First-principles data

Calculations on KPSeS2 (Immm) with DFT-r2SCAN yield a r2SCAN gap without SOC of 1.54 eV.
With DFT-r2SCAN, we obtain for C4H7AgN2O3 (C222_1) a r2SCAN gap without SOC of 3.85 eV.
With DFT-r2SCAN, we obtain for La3Si2O8Cl (C2/c) a r2SCAN gap without SOC of 5.30 eV.
Calculations on CsKNbS2Se (P-1) with DFT-r2SCAN yield a r2SCAN gap without SOC of 1.13 eV.